Relaxed structures from a DFT study of these cases:
- the reaction Fe(OCH3)* + CH3OH(g) → Fe(OCH3)2* + H* (on O) at a top Fe atom (originally bonded to 5 O) on bare α-Fe2O3(01-12)
- a top Fe atom (originally bonded to 5 O) carrying 1 OCH3 (the surface has 1 H on its O atoms) on bare α-Fe2O3(01-12)
- a top Fe atom (originally bonded to 5 O) carrying 2 OCH3 (the surface has 2 H on its O atoms) on bare α-Fe2O3(01-12)

They can include metastable forms and reference structures, such as a clean host or a free molecule. Learned potentials proposed many of the starting structures, and made any amorphous part.

A slab (C2Fe60H8O92), relaxed in r2SCAN+rVV10 with the first 50 atoms held:
162
Lattice="11.3597 0 0 0.7456 11.8824 0 0 0 30" pbc="T T F"
O 6.756 0.322 6.004
O 8.846 2.264 6
O 2.361 2.699 6.004
O 4.451 4.641 6
O 9.326 5.075 6.004
O 11.416 7.017 6
O 4.932 7.452 6.004
O 7.021 9.393 6
O 11.896 9.828 6.004
O 2.627 11.77 6
Fe 8.543 0.451 6.428
Fe 1.007 1.45 6.427
Fe 4.148 2.827 6.428
Fe 7.972 3.827 6.427
Fe 11.113 5.204 6.428
Fe 3.577 6.203 6.427
Fe 6.718 7.58 6.428
Fe 10.542 8.58 6.427
Fe 2.323 9.957 6.428
Fe 6.147 10.956 6.427
O 10.634 0.677 7.007
O 4.448 0.952 7.003
O 6.24 3.054 7.007
O 11.413 3.328 7.003
O 1.845 5.43 7.007
O 7.018 5.705 7.003
O 8.81 7.807 7.007
O 2.623 8.081 7.003
O 4.415 10.183 7.007
O 9.588 10.458 7.003
Fe 2.974 0.043 7.816
Fe 6.285 1.32 7.816
Fe 9.939 2.419 7.816
Fe 1.891 3.697 7.816
Fe 5.544 4.796 7.816
Fe 8.855 6.073 7.816
Fe 1.149 7.172 7.816
Fe 4.461 8.45 7.816
Fe 8.114 9.549 7.816
Fe 11.426 10.826 7.816
O 8.187 1.076 8.26
O 1.725 1.498 8.261
O 3.792 3.453 8.26
O 8.69 3.874 8.261
O 10.757 5.829 8.26
O 4.295 6.251 8.261
O 6.363 8.206 8.26
O 11.26 8.627 8.261
O 1.968 10.582 8.26
O 6.865 11.004 8.261
O 5.602 1.507 9.606
O 10.479 1.96 9.603
O 1.216 3.896 9.604
O 6.078 4.333 9.602
O 8.178 6.275 9.608
O 1.678 6.717 9.609
O 3.777 8.651 9.607
O 8.643 9.079 9.606
O 10.747 11.014 9.603
O 4.254 11.464 9.619
Fe 8.851 0.619 9.982
Fe 1.004 1.789 9.994
Fe 4.456 3.006 9.98
Fe 7.961 4.18 9.985
Fe 11.415 5.396 9.981
Fe 3.559 6.585 9.981
Fe 7.023 7.772 9.988
Fe 10.521 8.96 9.982
Fe 2.637 10.151 9.989
Fe 6.142 11.31 9.992
O 9.869 4.548 10.744
O 3.708 4.815 10.74
O 6.266 9.551 10.74
O 1.137 0.044 10.773
O 2.91 2.159 10.757
O 8.096 2.418 10.752
O 5.469 6.932 10.754
O 10.671 7.192 10.754
O 1.083 9.308 10.769
O 8.049 11.659 10.751
Fe 3.106 0.391 11.54
Fe 6.521 1.563 11.517
Fe 10.023 2.792 11.485
Fe 2.154 3.97 11.483
Fe 5.63 5.167 11.484
Fe 9.101 6.374 11.513
Fe 1.212 7.551 11.52
Fe 4.728 8.732 11.546
Fe 8.175 9.895 11.541
Fe 11.712 11.069 11.571
O 4.967 0.247 11.938
O 9.813 0.704 11.857
O 0.538 2.651 11.882
O 5.4 3.088 11.874
O 7.503 5.022 11.874
O 1.004 5.46 11.881
O 3.098 7.405 11.889
O 7.969 7.85 11.924
O 10.072 9.782 11.896
O 3.571 10.221 11.925
O 2.32 0.717 13.246
O 7.203 1.132 13.243
O 9.265 3.068 13.24
O 2.798 3.532 13.23
O 4.894 5.464 13.214
O 9.782 5.846 13.227
O 11.84 7.863 13.246
O 7.436 10.155 13.243
O 5.376 8.285 13.274
O 0.944 10.641 13.345
Fe 9.107 0.949 13.587
Fe 4.695 3.314 13.641
Fe 11.669 5.618 13.649
Fe 3.682 6.918 13.642
Fe 1.117 2.206 13.66
Fe 8.052 4.593 13.656
Fe 10.534 9.347 13.701
Fe 2.838 10.464 13.707
Fe 7.381 8.205 13.799
Fe 6.378 11.562 13.781
O 10.965 1.359 14.463
O 4.778 1.588 14.467
O 6.566 3.707 14.462
O 0.382 3.928 14.501
O 2.161 6.023 14.468
O 7.367 6.329 14.496
O 9.213 8.308 14.486
O 2.917 8.706 14.507
O 4.762 10.802 14.537
O 9.968 11.134 14.464
Fe 6.767 1.885 15.019
Fe 1.265 7.765 15.002
Fe 3.105 0.779 15.059
Fe 10.009 3.12 15.057
Fe 2.477 4.151 15.086
Fe 5.635 5.553 15.053
Fe 9.43 6.486 15.066
Fe 4.905 8.902 15.06
Fe 11.993 11.475 15.242
O 8.6 1.829 15.54
O 2.193 2.335 15.499
O 4.265 4.291 15.477
O 9.135 4.672 15.51
O 11.22 6.632 15.525
O 4.654 7.055 15.466
O 2.456 11.443 15.517
O 6.562 0.118 15.612
O 6.693 8.861 15.622
O 11.714 9.406 15.614
Fe 9.055 11.522 16.11
H 7.301 9.402 16.183
H 11.086 9.245 16.329
O 10.909 11.767 16.88
O 8.565 10.052 17.128
H 9.503 8.221 17.323
H 10.16 1.836 17.591
H 0.318 0.932 17.82
C 10.587 0.85 17.823
C 9.291 9.141 17.895
H 10.247 9.566 18.234
H 10.257 0.566 18.827
H 8.721 8.845 18.782

A slab (C2Fe60H8O92), relaxed in r2SCAN+rVV10 with the first 50 atoms held:
162
Lattice="11.3597 0 0 0.7456 11.8824 0 0 0 30" pbc="T T F"
O 6.756 0.322 6.004
O 8.846 2.264 6
O 2.361 2.699 6.004
O 4.451 4.641 6
O 9.326 5.075 6.004
O 11.416 7.017 6
O 4.932 7.452 6.004
O 7.021 9.393 6
O 11.896 9.828 6.004
O 2.627 11.77 6
Fe 8.543 0.451 6.428
Fe 1.007 1.45 6.427
Fe 4.148 2.827 6.428
Fe 7.972 3.827 6.427
Fe 11.113 5.204 6.428
Fe 3.577 6.203 6.427
Fe 6.718 7.58 6.428
Fe 10.542 8.58 6.427
Fe 2.323 9.957 6.428
Fe 6.147 10.956 6.427
O 10.634 0.677 7.007
O 4.448 0.952 7.003
O 6.24 3.054 7.007
O 11.413 3.328 7.003
O 1.845 5.43 7.007
O 7.018 5.705 7.003
O 8.81 7.807 7.007
O 2.623 8.081 7.003
O 4.415 10.183 7.007
O 9.588 10.458 7.003
Fe 2.974 0.043 7.816
Fe 6.285 1.32 7.816
Fe 9.939 2.419 7.816
Fe 1.891 3.697 7.816
Fe 5.544 4.796 7.816
Fe 8.855 6.073 7.816
Fe 1.149 7.172 7.816
Fe 4.461 8.45 7.816
Fe 8.114 9.549 7.816
Fe 11.426 10.826 7.816
O 8.187 1.076 8.26
O 1.725 1.498 8.261
O 3.792 3.453 8.26
O 8.69 3.874 8.261
O 10.757 5.829 8.26
O 4.295 6.251 8.261
O 6.363 8.206 8.26
O 11.26 8.627 8.261
O 1.968 10.582 8.26
O 6.865 11.004 8.261
O 5.606 1.509 9.61
O 10.478 1.962 9.603
O 1.217 3.898 9.604
O 6.078 4.331 9.608
O 8.175 6.271 9.61
O 1.677 6.715 9.609
O 3.775 8.648 9.607
O 8.644 9.08 9.607
O 10.747 11.016 9.602
O 4.252 11.462 9.615
Fe 8.853 0.62 9.982
Fe 1.002 1.8 9.99
Fe 4.459 3.008 9.981
Fe 7.961 4.186 9.986
Fe 11.418 5.396 9.983
Fe 3.558 6.578 9.981
Fe 7.02 7.767 9.989
Fe 10.523 8.957 9.983
Fe 2.631 10.146 9.987
Fe 6.14 11.311 9.986
O 9.869 4.551 10.744
O 3.712 4.811 10.745
O 6.262 9.552 10.735
O 1.136 0.049 10.768
O 2.912 2.162 10.753
O 8.096 2.423 10.757
O 5.467 6.925 10.752
O 10.67 7.192 10.758
O 1.079 9.307 10.767
O 8.046 11.664 10.754
Fe 3.085 0.394 11.522
Fe 6.536 1.57 11.517
Fe 10.027 2.795 11.488
Fe 2.161 3.971 11.495
Fe 5.63 5.163 11.5
Fe 9.1 6.367 11.521
Fe 1.207 7.549 11.527
Fe 4.723 8.726 11.534
Fe 8.178 9.895 11.533
Fe 11.706 11.077 11.566
O 4.953 0.249 11.915
O 9.805 0.711 11.856
O 0.547 2.657 11.879
O 5.406 3.078 11.894
O 7.502 5.024 11.889
O 1.007 5.462 11.891
O 3.094 7.397 11.889
O 7.961 7.849 11.916
O 10.07 9.789 11.894
O 3.566 10.217 11.915
O 2.337 0.717 13.242
O 9.266 3.079 13.227
O 2.827 3.525 13.234
O 4.898 5.461 13.227
O 9.784 5.855 13.228
O 7.42 10.158 13.233
O 7.182 1.088 13.271
O 11.843 7.873 13.253
O 5.365 8.272 13.258
O 0.949 10.647 13.33
Fe 9.106 0.954 13.599
Fe 3.669 6.907 13.642
Fe 1.133 2.208 13.657
Fe 4.731 3.281 13.678
Fe 8.045 4.577 13.678
Fe 11.669 5.63 13.663
Fe 10.538 9.357 13.701
Fe 2.827 10.465 13.691
Fe 6.344 11.582 13.693
Fe 7.367 8.208 13.779
O 10.981 1.361 14.42
O 9.2 8.314 14.448
O 4.83 1.534 14.515
O 6.576 3.665 14.487
O 0.396 3.929 14.501
O 2.165 6.029 14.486
O 7.353 6.351 14.518
O 2.905 8.705 14.504
O 4.774 10.802 14.514
O 9.988 11.145 14.469
Fe 1.238 7.796 15.027
Fe 4.868 8.895 15.031
Fe 3.11 0.761 15.062
Fe 6.803 1.805 15.078
Fe 10.021 3.127 15.054
Fe 2.486 4.147 15.079
Fe 5.634 5.551 15.061
Fe 9.419 6.503 15.062
Fe 12.005 11.498 15.244
O 8.635 1.857 15.49
O 2.21 2.326 15.489
O 4.275 4.282 15.486
O 9.132 4.682 15.49
O 11.211 6.635 15.516
O 4.685 7.07 15.483
O 2.469 11.424 15.509
O 6.669 8.998 15.622
O 11.683 9.424 15.635
H 6.986 9.91 15.74
O 6.689 0.031 15.776
Fe 9.164 11.387 16.192
H 10.938 9.325 16.273
O 10.247 0.06 16.862
O 9.352 9.806 17.117
H 8.483 7.938 17.179
C 8.657 8.818 17.817
H 7.671 9.161 18.147
C 11.513 11.648 18.147
H 1.23 11.835 18.16
H 11.325 10.603 18.416
H 9.239 8.504 18.691
H 10.291 0.409 18.892

A slab (C2Fe60H8O92), relaxed in r2SCAN+rVV10 with the first 50 atoms held:
162
Lattice="11.3597 0 0 0.7456 11.8824 0 0 0 30" pbc="T T F"
O 6.756 0.322 6.004
O 8.846 2.264 6
O 2.361 2.699 6.004
O 4.451 4.641 6
O 9.326 5.075 6.004
O 11.416 7.017 6
O 4.932 7.452 6.004
O 7.021 9.393 6
O 11.896 9.828 6.004
O 2.627 11.77 6
Fe 8.543 0.451 6.428
Fe 1.007 1.45 6.427
Fe 4.148 2.827 6.428
Fe 7.972 3.827 6.427
Fe 11.113 5.204 6.428
Fe 3.577 6.203 6.427
Fe 6.718 7.58 6.428
Fe 10.542 8.58 6.427
Fe 2.323 9.957 6.428
Fe 6.147 10.956 6.427
O 10.634 0.677 7.007
O 4.448 0.952 7.003
O 6.24 3.054 7.007
O 11.413 3.328 7.003
O 1.845 5.43 7.007
O 7.018 5.705 7.003
O 8.81 7.807 7.007
O 2.623 8.081 7.003
O 4.415 10.183 7.007
O 9.588 10.458 7.003
Fe 2.974 0.043 7.816
Fe 6.285 1.32 7.816
Fe 9.939 2.419 7.816
Fe 1.891 3.697 7.816
Fe 5.544 4.796 7.816
Fe 8.855 6.073 7.816
Fe 1.149 7.172 7.816
Fe 4.461 8.45 7.816
Fe 8.114 9.549 7.816
Fe 11.426 10.826 7.816
O 8.187 1.076 8.26
O 1.725 1.498 8.261
O 3.792 3.453 8.26
O 8.69 3.874 8.261
O 10.757 5.829 8.26
O 4.295 6.251 8.261
O 6.363 8.206 8.26
O 11.26 8.627 8.261
O 1.968 10.582 8.26
O 6.865 11.004 8.261
O 5.602 1.514 9.605
O 10.48 1.961 9.607
O 1.216 3.891 9.613
O 6.074 4.334 9.606
O 8.175 6.266 9.599
O 1.678 6.711 9.61
O 3.775 8.64 9.605
O 8.646 9.087 9.608
O 10.747 11.018 9.607
O 4.249 11.464 9.609
Fe 8.86 0.631 9.984
Fe 1.003 1.8 9.992
Fe 4.448 3.013 9.982
Fe 7.96 4.178 9.984
Fe 11.436 5.401 9.98
Fe 3.549 6.583 9.985
Fe 7.023 7.764 9.977
Fe 10.531 8.955 9.989
Fe 2.641 10.141 9.985
Fe 6.121 11.304 9.985
O 9.878 4.546 10.745
O 3.698 4.812 10.748
O 10.676 7.19 10.749
O 6.265 9.543 10.738
O 8.046 11.673 10.748
O 1.149 0.049 10.766
O 2.909 2.165 10.767
O 8.1 2.424 10.754
O 5.466 6.931 10.768
O 1.08 9.306 10.758
Fe 6.537 1.575 11.499
Fe 10.047 2.785 11.506
Fe 2.135 3.976 11.518
Fe 5.618 5.162 11.494
Fe 9.135 6.33 11.491
Fe 8.192 9.92 11.51
Fe 11.698 11.07 11.549
Fe 3.063 0.42 11.55
Fe 1.199 7.562 11.568
Fe 4.742 8.697 11.569
O 4.947 0.248 11.894
O 9.812 0.715 11.872
O 0.557 2.638 11.916
O 5.402 3.08 11.878
O 7.499 5.02 11.873
O 0.999 5.478 11.911
O 3.096 7.417 11.919
O 7.974 7.813 11.857
O 10.061 9.779 11.915
O 3.596 10.209 11.886
O 7.196 1.088 13.242
O 9.28 3.094 13.227
O 2.812 3.515 13.239
O 4.872 5.465 13.215
O 9.764 5.881 13.236
O 11.781 7.925 13.248
O 7.398 10.096 13.233
O 1.065 10.725 13.242
O 2.363 0.681 13.335
O 5.396 8.305 13.327
Fe 9.11 0.944 13.636
Fe 4.705 3.301 13.646
Fe 8.071 4.603 13.65
Fe 7.325 8.118 13.604
Fe 2.948 10.483 13.644
Fe 6.322 11.543 13.642
Fe 1.136 2.147 13.719
Fe 11.665 5.65 13.709
Fe 3.63 6.912 13.695
Fe 10.37 9.348 13.794
O 6.579 3.704 14.442
O 9.972 11.13 14.435
O 10.973 1.314 14.515
O 4.889 1.571 14.487
O 0.379 3.923 14.51
O 2.143 6.029 14.485
O 7.312 6.356 14.491
O 9.027 8.317 14.523
O 4.738 10.821 14.484
O 2.903 8.743 14.559
Fe 6.847 1.884 14.992
Fe 5.627 5.519 15.041
Fe 1.144 7.95 15.027
Fe 11.854 11.29 14.997
Fe 10.007 3.145 15.063
Fe 2.466 4.162 15.077
Fe 9.39 6.516 15.086
Fe 3.259 0.825 15.235
Fe 4.837 8.861 15.18
H 8.247 11.378 15.445
O 8.611 1.914 15.475
O 2.203 2.34 15.496
O 4.267 4.254 15.477
O 9.113 4.7 15.496
O 11.19 6.664 15.485
O 4.654 7.012 15.467
O 11.646 9.498 15.53
O 7.367 11.794 15.571
O 2.359 11.433 15.658
H 2.563 10.798 16.355
O 5.916 9.337 16.506
O 4.069 0.389 17.017
Fe 6.284 10.999 17.026
H 4.431 2.372 17.541
C 4.043 1.448 17.983
H 3.013 1.624 18.301
H 8.954 9.997 18.624
O 7.223 11.127 18.562
H 4.651 1.171 18.846
H 7.493 9.173 19.207
C 8.012 10.138 19.169
H 8.255 10.44 20.193
